DFT results

* P42/ncm AuI(001) on Pm-3m BaSnO3(100): r²SCAN+rVV10 W_sep 0.494 J m⁻², shortest interfacial contact distance 2.80 Å, potential step due to the interface dipole 1.39 eV
* Pnma GeSe(100) on P63/m Ba4Ta2O9(0001): r²SCAN+rVV10 W_sep 0.229 J m⁻², shortest interfacial contact distance 3.31 Å, potential step due to the interface dipole 0.553 eV
* SrN₆(011) on SnSe(010) [Cmcm], fit 2: r²SCAN+rVV10 with HSE06 band edges valence-band edge of the film above that of the substrate -2.26 eV, conduction-band edge of the film above that of the substrate 2.17 eV
* film of ZnO(101̄0) on IrF₃(011̄2): r²SCAN+rVV10 W_sep 1.45 J m⁻², shortest interfacial contact distance 1.93 Å, potential step due to the interface dipole -2.24 eV